DFT results

Formula	Symmetry	Theory	Electronic permittivity in HSE06
RbCl3	R-3m	HSE06, on the structure from r²SCAN+rVV10	3.28
rocksalt strontium polonide	-	HSE06, on the structure from r²SCAN+rVV10	6.14
SnRe2O9	C2/c	HSE06, on the structure from r²SCAN	3.04
K2Hf(BO3)2	P-3	HSE06, on the structure from r²SCAN	2.70